| formula | system | method | remark | result |
|---|---|---|---|---|
| (N2)_i in a-InZnO (In:Zn = 5:1) | averaged over sites bordering voids | HISS | a learned potential made the glass; not checked against measurements; a lower hop is often missed; one hop doesn't show how mobile it is | lowest single-hop diffusion barrier for N2 (q = 0) 1.76 eV |
| (O2)_i in a-InGaO (In:Ga = 1:2) | averaged over sites bordering voids | DD-PBE0 | a learned potential made the glass; not checked against measurements; it may sooner change its charge at most sites; a lower hop is often missed; one hop doesn't show how mobile it is; the sites that gave a value needn't be typical | lowest single-hop diffusion barrier for O2 (q = 0) 1.60 eV |
| fluorine interstitial defect in amorphous In-Ga-Zn oxide of metal composition In:Ga:Zn = 1:4:1 | mean over 3 sites with 2 Ga around the defect's anion | HSE06 hybrid DFT | a learned potential made the glass; not checked against measurements; a lower hop is often missed; one hop doesn't show how mobile it is | lowest single-hop migration barrier of F, charge -1 1.08 eV |
| interstitial H in amorphous In-W oxide (In:W = 5:1) | mean over sites | DD-PBE0 | a learned potential made the glass; not checked against measurements; in r2SCAN it would probably ionise first at some sites | ΔE‡ of the lowest-barrier hop from H on metal to hydroxyl, defect charge -1 1.02 eV; minimum one-step diffusion barrier for H hopping between metal neighbors in the -1 charge state 0.65 eV |